Computed values

Crystal; Case; Functional; Remark; E_vac − E_VBM [eV]
Te2Se; nanosheet, 2L, parallel orientation, Te eclipsing Te; HSE06+D3; doubtful: a label or description may not fit the structure that was computed; 5.95
Sb2SSe2; sheet, two layers, turned 180°, Se over S; MGGAC; -; 5.47
PbAt2; sheet, two layers, turned 180°, At over a deeper At; rev-vdW-DF2; -; 5.94
Po2Bi2S; nanosheet, 180°-twisted bilayer, Po-on-Po stacking; MS0; -; 4.76
ZrSeHI; nanosheet, 2L, parallel, top-layer Se over bottom-layer Zr; HLE17; doubtful; 4.50
SrH2S2; nanosheet, 2L, parallel, top-layer H over bottom-layer S; PBEsol+D3(BJ); -; 5.22
HfSSe; nanosheet, double layer, interlayer rotation 180°, Se at the Hf top site; LDA; -; 5.79
BSe; sheet; HSE06+D3; -; 6.16
CdBr2; nanosheet, double layer, interlayer rotation 180°, Br at the Cd top site; r2SCAN+D3(BJ); -; 7.58
SnAt2; nanosheet, 2L, parallel, top-layer At over bottom-layer Sn; LDA+SOC; -; 5.06
Te2As2S; nanosheet, 2L, parallel orientation, Te eclipsing Te; sX-LDA; -; 5.18
NiO2; sheet, two layers, turned 180°, O over O; TASK; -; 8.55
Ga2TeSe; nanosheet, double layer, interlayer rotation 180°, Se at the Te top site; r2SCAN+D3(BJ); doubtful; 4.97
GaTeSiAs; sheet; HSE12; doubtful; 6.04
PbZnSe2; nanosheet; rev-vdW-DF2; doubtful; 3.47
PbZnSeTe; sheet, two layers, turned 180°, Se over a hollow; HISS; doubtful; 6.03
SnHgSe2; nanosheet, 2L, parallel orientation, Se eclipsing Se; rVV10; doubtful; 4.88
NbS2H; nanosheet, 2L, parallel, top-layer S over bottom-layer H; r2SCAN+rVV10; -; 6.49
LaFI2; nanosheet, double layer, interlayer rotation 180°, I at the F top site; HSE12; -; 7.37
Mg2Ga2S5; sheet, two layers, parallel, S over S; rVV10; -; 5.69
SiS2; nanosheet; HSE06+D3; -; 7.03
In2SeS; nanosheet, 2L, parallel, top-layer S over bottom-layer Se; HSE06@PBE; doubtful; 6.13
GaAlSeS; nanosheet, double layer, interlayer rotation 180°, Se at the S top site; r2SCAN-L; doubtful; 5.08
Po3Bi2; sheet, two layers, parallel, Po over a deeper Po; rev-vdW-DF2; -; 4.93
CaTlSCl; nanosheet, 2L, parallel, top-layer Tl over bottom-layer Cl; LDA; doubtful; 7.17
MgSnSi2O6; nanosheet, 2L, parallel, top-layer Sn over bottom-layer Mg; HSE12; doubtful; 3.21
GaSe; sheet, two layers, parallel, Se over a deeper Se; MVS; -; 6.02
VSe2H; sheet, two layers, turned 180°, Se over H; r2SCAN+D3(BJ); -; 5.72
LuOBr; nanosheet; LDA; -; 7.29
SnGeTe2; nanosheet, 2L, parallel, top-layer Sn over bottom-layer Te; mTASK; doubtful; 4.59
Sb2S2Te; nanosheet, 180°-twisted bilayer, S-on-S stacking; HSE06+D3; -; 6.13
CrSCl; nanosheet, 180°-twisted bilayer, Cl-on-Cl stacking; r2SCAN+rVV10; doubtful; 7.01